1. BaSi₆N₈ (Imm2), (110) face: r2SCAN meta-GGA (remark: may be polar) specific surface energy 2.51 J/m²
2. Ti-Zn-Al compound TiZnAl₂ (P4/mmm): r²SCAN with the coupling to phonons Sommerfeld coefficient γ (r2SCAN, SOC-corrected where applicable) 3.23 mJ/(mol K²)
3. ilmenite-type NaNbO₃ (R3̄): a thermal average over PBEsol's bands (fitted to HSE06's) conductivity effective mass of holes from the HSE06 band structure 3.639 m_0
4. ZnAl₂GeN₄ (Pmn2₁): HSE06 hybrid DFT computed E_g^dir 4.44 eV, computed SOC-corrected band gap 4.44 eV, theoretical density 4.74 g/cm³, energy above the convex hull of competing phases -2 meV per atom
5. Ga₃Se₂S₂ (C2/m): r2SCAN meta-GGA ΔH_f -0.54 eV per atom
6. Fe-Co-Al compound Fe₃CoAl₄ (P4/mmm): r2SCAN meta-GGA K_0 145 GPa
7. Hf-Cu compound HfCu₂ (I4/mmm): r2SCAN meta-GGA K_0 149 GPa
8. Y-Pt-Sn compound YPtSn (Pnma): the Boltzmann equation for a metal (on r²SCAN's electron-phonon coupling, with PBEsol's spin-orbit correction) r2SCAN electron mean free path at 300 K, including any spin-orbit correction 6.1 nm, phonon-limited electrical resistivity at 300 K (r2SCAN, including any spin-orbit correction) 37.52 uOhm cm, r2SCAN square-wire resistivity ρ (w = 8 nm, T = 300 K, any SOC correction included) 35.5 uOhm cm, electron transport relaxation time τ_tr at 300 K (Drude model, r2SCAN, incl. any SOC correction) 10.0 fs, electrical resistivity anisotropy ratio (max/min) 2.63, phonon-limited resistivity along the most conductive direction at 300 K 23.42 uOhm cm